r2SCAN with independent particles and HSE06's gap predicts that LaYTi2O5S2 [I4mm] (gap: HSE06, wavelength: 589, thickness: 500) has a difference in optical absorption threshold between polarizations of 0.03 eV, an α(589 nm) of 0.13 per μm, a photovoltaic efficiency limit for an absorber thickness of 500 nm of 7.4 % and an IPA optical dielectric constant of 5.69.

r2SCAN with independent particles and HSE06's gap gives YWB4 [Pbam] (gap: HSE06, wavelength: 285, thickness: 500) a difference in optical absorption threshold between polarizations of 0.25 eV, an α(285 nm) of 89.79 per μm, a photovoltaic efficiency limit for an absorber thickness of 500 nm of 9.7 % and an IPA optical dielectric constant of 28.30.

r2SCAN+rVV10 with independent particles and HSE06's gap gives monoclinic LiMgGa2AlTe4 [P21/c] a difference in optical absorption threshold between polarizations of 0.95 eV, an IPA optical dielectric constant of 7.62, a photovoltaic efficiency limit for an absorber thickness of 500 nm of 22.5 % and an α(589 nm) of 4.68 per μm.

r2SCAN+U with independent particles and HSE06's gap gives B-vanadium(V) oxide (gap: HSE06, wavelength: 248, thickness: 500) a difference in optical absorption threshold between polarizations of 0.34 eV, an α(248 nm) of 95.08 per μm, a photovoltaic efficiency limit for an absorber thickness of 500 nm of 5.6 %, an IPA optical dielectric constant of 7.39 and an Abbe coefficient of 7.7. Experiment gives V2O5 (Pmmn) an electronic permittivity of 4.

r2SCAN+U with independent particles and G0W0's gap predicts that tetragonal Cr2MoO6 [P42/mnm] (gap: G0W0, wavelength: 589, thickness: 500) has a difference in optical absorption threshold between polarizations of 0.03 eV, an α(589 nm) of 14.32 per μm, a photovoltaic efficiency limit for an absorber thickness of 500 nm of 23.4 % and an IPA optical dielectric constant of 8.23.

r2SCAN+rVV10 with independent particles and HSE06's gap predicts that orthorhombic SrTb2S4 [Pnma] has a difference in optical absorption threshold between polarizations of 0.33 eV, an IPA optical dielectric constant of 5.58, a photovoltaic efficiency limit for an absorber thickness of 500 nm of 2.5 % and an α(589 nm) of 0.00 per μm.

r2SCAN with independent particles and HSE06's gap gives TiO2 [Pbcn] (gap: HSE06, wavelength: 589, thickness: 500) a difference in optical absorption threshold between polarizations of 0.14 eV, an α(589 nm) of 0.00 per μm, a photovoltaic efficiency limit for an absorber thickness of 500 nm of 0.0 %, an IPA optical dielectric constant of 5.89 and an Abbe coefficient of 17.8. In experiments on TiO2 (rutile, P42/mnm), the electronic permittivity is 7 (single crystal, direction not clearly stated).

r2SCAN with independent particles and HSE06's gap gives orthorhombic Ga6Se5S4 [Pmmn] a difference in optical absorption threshold between polarizations of 1.47 eV, an IPA optical dielectric constant of 5.90, a photovoltaic efficiency limit for an absorber thickness of 500 nm of 10.5 % and an α(589 nm) of 0.23 per μm.

r2SCAN with independent particles and HSE06's gap gives triclinic Ca2AgO3 [P-1] a difference in optical absorption threshold between polarizations of 1.36 eV, an IPA optical dielectric constant of 8.51, a photovoltaic efficiency limit for an absorber thickness of 30 nm of 22.6 % and an α(589 nm) of 6.91 per μm.

r2SCAN+rVV10 with independent particles and HSE06's gap gives trigonal In4GaAl3Te8I4Br4 [P3m1] a difference in optical absorption threshold between polarizations of 0.67 eV, an IPA optical dielectric constant of 5.79, a photovoltaic efficiency limit for an absorber thickness of 500 nm of 11.9 % and an α(589 nm) of 0.05 per μm.

r2SCAN with independent particles and G0W0's gap predicts that cubic iridium monoboride [F-43m] has a difference in optical absorption threshold between polarizations of 0.00 eV, an IPA optical dielectric constant of 50.93, a photovoltaic efficiency limit for an absorber thickness of 500 nm of 13.5 % and an α(589 nm) of 124.37 per μm.

r2SCAN with independent particles and HSE06's gap predicts that orthorhombic LiGaWMo2O8 [Cmc21] (gap: HSE06, wavelength: 633, thickness: 500) has a difference in optical absorption threshold between polarizations of 0.09 eV, an α(633 nm) of 0.00 per μm, a photovoltaic efficiency limit for an absorber thickness of 500 nm of 10.2 % and an IPA optical dielectric constant of 6.65.